[PBE] triiron aluminide in Fm-3m, No. 225: unit cell dimension a = 5.756 angstrom, crystal density = 6.774 g cm⁻³, mean nearest-neighbor separation = 2.493 angstrom, separation of the closest pair of atoms = 2.493 angstrom; vs observed: a = 5.79 Å (cF16), density = 6.7 g/cm³
[HSE03] ordered In1.5Ga0.5O3 in R3, No. 146, neutral oxygen-site vacancy (site 2 of 2), 40 atoms per supercell: calculated largest energy gap near the Fermi level = 1.656 eV, calculated gap between the highest occupied and lowest unoccupied levels = 1.656 eV